* a-InGaZnO4, O atom (bonded to 3 In and 1 Ga; 3.75 Å from the defect) at an O vacancy (charge +2; the missing O was bonded to 2 In, 1 Ga and 1 Zn; nearest metals Ga at 2.2 Å, Zn at 2.4 Å, In at 2.4 Å, In at 3.0 Å and Zn at 3.4 Å): LAK on r2SCAN geometries (remark: such values missed their lab check; a learned potential made the glass) ¹⁷O QCC (C_Q) -2.55 MHz